## a-InGaZnO4 at a low density of 5.53 g/cm³, O atom (neighbours Ga at 1.83 Å (which has 4 O), Zn at 1.99 Å (4 O), In at 2.06 Å (4 O); 2.72 Å from the defect) at an O vacancy (charge +1; the missing O was bonded to 3 In; nearest metals In at 1.9 Å, In at 2.0 Å, In at 2.6 Å, Ga at 2.9 Å and In at 3.1 Å)
LAK on r2SCAN geometries results
remark: not checked against measurements; a learned potential made the glass; this form is never the stable one in HSE06
¹⁷O isotropic hyperfine coupling constant: -46.8 MHz
¹⁷O hyperfine principal value (smallest in magnitude): -32.3 MHz
intermediate-magnitude ¹⁷O A-tensor principal component: -32.6 MHz
largest-magnitude principal value of the ¹⁷O hyperfine tensor: -75.4 MHz